{"formula": "LaPb3 on CdTe(110)", "xc": "r²SCAN with HSE06 band edges", "remark": "this method failed its lab check", "n-SBH [eV]": -0.43, "p-SBH [eV]": 1.67}
{"formula": "zirconium(0001) grown on aluminum arsenide (110)", "xc": "r²SCAN+rVV10", "minimum atom–atom distance between film and substrate [Å]": 2.63, "interface dipole potential [eV]": -0.04}